First-principles data

Calculations on the (10-11) facet of Ce2N2Se (space group P-3m1, No. 164) (15.1 Å slab) with HSE12s yield an electron affinity of 1.41 eV.
With PBEsol, we obtain for a neutral vacancy on the Se sublattice (V_Se) (site 2 of 3) in a sheet of WMoSSe3 (36-atom host supercell) (remark: doubtful) an electron affinity of 4.46 eV.